## FeGa2S4 (space group C2/m)
r2SCAN+rVV10 results
remark: doubtful: a missing or small moment may come from starting with too little spin, or none
enthalpy of formation: -0.7 eV/atom

## RhIn2 (space group Fm-3m)
LAK results
average DOS within approximately ±0.2 eV of the Fermi level: 0.519 states/eV per atom
average vF: 8.602 10⁵ m/s